{"compound": "amorphous indium gallium oxide with an atomic In:Ga ratio of 2:1", "system": "In atom (bonded to 5 O; to 6 O without the defect; 2.62 Å from the defect) at an O vacancy holding one H (charge +1; as H on metal; the missing O was bonded to 1 In and 2 Ga; nearest metals Ga at 1.8 Å, Ga at 2.0 Å, In at 2.6 Å, In at 3.3 Å and In at 3.3 Å)", "method": "HSE06 on r2SCAN geometries", "remark": "such values missed their lab check, which had only other elements; a learned potential made the glass", "¹¹⁵In NQCC (C_Q) [MHz]": 174}